DFT results

* VAl4MgO8 in R3m, rhombohedral: r2SCAN+U elastic constant (C11) 362 GPa, elastic constant (C12) 124 GPa, elastic constant (C13) 118 GPa, elastic constant (C33) 371 GPa, elastic constant (C44) 90.6 GPa, elastic constant (C14) 30.5 GPa
* Zn3Ca3Si in C2/m, monoclinic: r2SCAN elastic constant (C44) 35.9 GPa, elastic constant (C55) 22.1 GPa, elastic constant (C66) 28.4 GPa, elastic constant (C15) 0.5 GPa, elastic constant (C25) 3.1 GPa, elastic constant (C35) 0.6 GPa